We ran r²SCAN+rVV10 on the (001) surface of α-PbO2-type (Pbcn) TiO2 (Δμ(H2O) of -1.5 eV w.r.t. an isolated water molecule at 0 K, minimum-energy termination located) (remark: not checked against measurements) and found that its surface energy is 1.55 J/m² and its water coverage is 0 H2O per nm².